Simulation summary

Formula; Symmetry; System; Theory; Remark; Calculated bandgap [eV]
YSb2; No. 129; -; HSE; -; 0.00
Ba4PBiSe; No. 107; -; r²SCAN; -; 0.67
C2H8Cl2N4Te2Zn; No. 2; -; HSE06+D3; -; 3.75
C18H12N2Se2; No. 2; -; r2SCAN+D3(BJ); doubtful: it relaxed to a cell whose proportions differ from the given one's by over 8%; 0.25
ZrKRbCl6; No. 82; -; HSE; -; 5.10
W2Zr3; No. 139; [001] axis strained uniaxially by +0.8%; HSE; -; 0.00
Al5Ni2Hf; No. 139; (001)-plane biaxial strain: -3%; HSE; -; 0.00
Sc5SeO4; R-3m; -; HSE; -; 0.00
ordered Ba0.5Sr0.5Tl2Se2; No. 10; constrained to the BaSrTl4S4 lattice; revM06; -; 2.85
Sn3Cd2ZnO6; No. 99; under 6 GPa pressure; LDA; -; 0.29
SnGe5Se12; No. 5; +2% [100] uniaxial strain, lateral dimensions fixed; WC; -; 1.34
Ca2Al2Te5; P-3m1; -0.8% biaxial strain in the (0001) plane; MS-PBEl; -; 0.86
WAl2; P6422; -; rev-vdW-DF2; -; 0.00
Pd7Co; I4/mmm; -; HSE; not the ground state; 0.00
PtAsS; No. 198; constrained to the PtSbS lattice; r²SCAN; -; 0.00
W7Ta; No. 71; -; WC; -; 0.00